DFT results

Li2LaPd2 (space group I4/mmm)
functional: r2SCAN+rVV10
magnetic moment per atom: 0.00 Bohr magnetons per atom

KNaB2S4 (space group P-1)
functional: r2SCAN+rVV10
bulk modulus B: 27 GPa